First-principles data

CdPtSn2O6 [Cmmm], at 3 GPa by OFR2 => density of states within about 0.2 eV of the Fermi level 0.070 states/eV per atom
SrMgAl₃ [I4̄m2, No. 119] by WC => density of states within about 0.2 eV of the Fermi level 0.276 states/eV per atom
ScCo3B2 [P6/mmm], +3% uniaxial strain along [11-20], other dimensions held by DFT (LDA) => density of states within about 0.2 eV of the Fermi level 0.503 states/eV per atom, energy relative to the unstrained cell 11.32 meV/atom, uniaxial stress, positive in tension 12.09 GPa
CuGe₂As₃ [Imm2, No. 44] by DFT-r2SCAN => density of states within about 0.2 eV of the Fermi level 0.090 states/eV per atom
ZrRuSi₂ [R3̄m, No. 166], fixed ZrCoSi₂ cell by MS2 => density of states within about 0.2 eV of the Fermi level 0.420 states/eV per atom, mean Fermi velocity 4.265 10⁵ m/s
Y₃SbS₂ [Immm, No. 71] by r²SCAN+D3(BJ) => density of states within about 0.2 eV of the Fermi level 0.387 states/eV per atom
NbRu3Si4 [R3], on the lattice of NbCo3Si4 by optB88-vdW => density of states within about 0.2 eV of the Fermi level 0.488 states/eV per atom
white tin (Sn), +2.4% biaxial strain in (100), no Poisson relaxation by DFT-HSE06 => density of states within about 0.2 eV of the Fermi level 0.438 states/eV per atom, mean Fermi velocity 13.77 10⁵ m/s